{"formula": "tetragonal ordered Sc₀.₂₅Ga₀.₅Al₀.₂₅N", "sg": "P4̄2m, #111", "case": "+0.5% biaxial strain parallel to (001)", "xc": "PET-OMAD-S (machine-learned potential)", "strain energy [meV per atom]": 0.412, "average in-plane stress (tensile positive) [GPa]": 1.074}
{"formula": "As2SeS2", "case": "sheet, +1% biaxial strain in its plane", "xc": "PET-OMat-S (machine-learned potential)", "strain energy [meV per atom]": 0.632, "mean in-plane 2D stress (positive = tensile) [N/m]": 0.188}
{"formula": "SnGeS2", "case": "sheet, -1.5% uniaxial strain in its plane, at right angles to a shortest lattice vector", "xc": "rev-vdW-DF2", "strain energy [meV per atom]": 0.444, "uniaxial membrane stress (negative in compression) [N/m]": -0.370}
{"formula": "Ag5FCl4", "sg": "I4/mmm", "case": "+2% biaxial strain in the (100) plane", "xc": "DFT (PBEsol)", "strain energy [meV per atom]": 2.352, "average in-plane stress (tensile positive) [GPa]": 0.963}
{"formula": "trigonal ordered Hg₀.₅Zn₀.₅S", "sg": "P3m1, #156", "case": "-1% biaxial strain parallel to (0001)", "xc": "Stillinger-Weber (force field)", "strain energy [meV per atom]": 1.885, "average in-plane stress (tensile positive) [GPa]": -1.344}
{"formula": "rhombohedral ordered In₀.₇₅Ga₀.₂₅Sb₀.₂₅P₀.₇₅", "sg": "R3m, #160", "case": "-1% biaxial strain parallel to (0001)", "xc": "PET-OMAD-S (machine-learned potential)", "strain energy [meV per atom]": 1.876, "average in-plane stress (tensile positive) [GPa]": -1.155}
{"formula": "orthorhombic WCr₂B₃", "sg": "Amm2, #38", "case": "+2% biaxial strain parallel to (001)", "xc": "PET-OMat-S (machine-learned potential)", "strain energy [meV per atom]": 11.70, "average in-plane stress (tensile positive) [GPa]": 9.920}
{"formula": "β-gallium oxide", "sg": "C2/m, #12", "case": "uniaxially strained by +3% along [100]", "xc": "DFT (PBEsol)", "strain energy [meV per atom]": 3.945, "axial stress under uniaxial loading (tensile positive) [GPa]": 4.222}
{"formula": "trigonal SrBa₂F₆", "sg": "P3̄m1, #164", "case": "+3.38% [0001]/[112̄0] shear strain", "xc": "MACE-MPA-0 (machine-learned potential)", "strain energy [meV per atom]": 1.807, "shear stress component [GPa]": 0.876}
{"formula": "trigonal ordered Ge₀.₄Si₀.₆C", "sg": "P3m1, #156", "case": "-3% biaxial strain parallel to (0001)", "xc": "DFT (PBE)", "strain energy [meV per atom]": 36.24, "average in-plane stress (tensile positive) [GPa]": -18.18}
{"formula": "monoclinic ordered Ge₀.₂₅Si₀.₇₅", "sg": "P2/m, #10", "case": "-0.8% biaxial strain parallel to (100)", "xc": "DFT (r2SCAN)", "strain energy [meV per atom]": 1.898, "average in-plane stress (tensile positive) [GPa]": -1.836}
{"formula": "trigonal MoSSe", "sg": "P3̄m1, #164", "case": "uniaxially strained by +3% along [0001]", "xc": "DFT (LDA)", "strain energy [meV per atom]": 1.699, "axial stress under uniaxial loading (tensile positive) [GPa]": 1.171}
{"formula": "TiSiO4", "sg": "I41md", "case": "-0.75% biaxial strain in the (100) plane", "xc": "rigid-ion Morse (force field)", "strain energy [meV per atom]": 1.912, "average in-plane stress (tensile positive) [GPa]": -4.399}
{"formula": "monoclinic ordered ZnGe₀.₅Si₀.₅N₂", "sg": "Pc, #7", "case": "+3% (010) biaxial strain, out-of-plane dimension fixed", "xc": "PET-MAD-S 1.6 (machine-learned potential)", "strain energy [meV per atom]": 26.36, "average in-plane stress (tensile positive) [GPa]": 12.29}
{"formula": "monoclinic ordered Zr₀.₅Ti₀.₅I₄", "sg": "C2, #5", "case": "-1.5% biaxial strain parallel to (100)", "xc": "PBE+D3(BJ)", "strain energy [meV per atom]": 2.128, "average in-plane stress (tensile positive) [GPa]": -0.600}
{"formula": "hexagonal zinc telluride", "sg": "P6₄22, #181", "case": "+2.25% (0001) biaxial strain, out-of-plane dimension fixed", "xc": "DFT (PBEsol)", "strain energy [meV per atom]": 8.711, "average in-plane stress (tensile positive) [GPa]": 2.483}
{"formula": "stannite CZTS", "case": "+1.6% biaxial strain parallel to (001)", "xc": "DFT (PBE)", "strain energy [meV per atom]": 2.409, "average in-plane stress (tensile positive) [GPa]": 1.242}
{"formula": "CuAu-type copper indium diselenide", "case": "-1% biaxial strain parallel to (001)", "xc": "WC", "strain energy [meV per atom]": 1.096, "average in-plane stress (tensile positive) [GPa]": -0.656}
{"formula": "orthorhombic strontium hafnate", "sg": "Imma, #74", "case": "uniaxially strained by -1% along [100]", "xc": "DFT (PBEsol)", "strain energy [meV per atom]": 1.115, "axial stress under uniaxial loading (tensile positive) [GPa]": -2.478}
{"formula": "tetragonal Ba₂SnTiO₆", "sg": "P4/mmm, #123", "case": "+3% biaxial strain parallel to (001)", "xc": "DFT (PBE)", "strain energy [meV per atom]": 20.18, "average in-plane stress (tensile positive) [GPa]": 7.511}
{"formula": "Cd2Sb2O7", "sg": "Fd-3m", "case": "-3% biaxial strain in the (001) plane, other dimensions held", "xc": "PET-OMat-S+D3(BJ) (machine-learned potential)", "strain energy [meV per atom]": 28.57, "average in-plane stress (tensile positive) [GPa]": -12.90}
{"formula": "hexagonal MgCo₆P₄", "sg": "P6̄m2, #187", "case": "uniaxially strained by +1% along [0001]", "xc": "PET-OMAD-S (machine-learned potential)", "strain energy [meV per atom]": 0.742, "axial stress under uniaxial loading (tensile positive) [GPa]": 2.204}
{"formula": "orthorhombic ordered Hf₀.₂₅Zr₀.₅Ti₀.₂₅N", "sg": "Pmm2, #25", "case": "-3% biaxial strain parallel to (001)", "xc": "MACE-MPA-0 (machine-learned potential)", "strain energy [meV per atom]": 32.36, "average in-plane stress (tensile positive) [GPa]": -15.65}
{"formula": "rhombohedral ordered In₀.₂₅Ga₀.₅Al₀.₂₅Sb", "sg": "R3m, #160", "case": "+1.5% biaxial strain parallel to (0001)", "xc": "DFT (PBEsol)", "strain energy [meV per atom]": 4.170, "average in-plane stress (tensile positive) [GPa]": 1.478}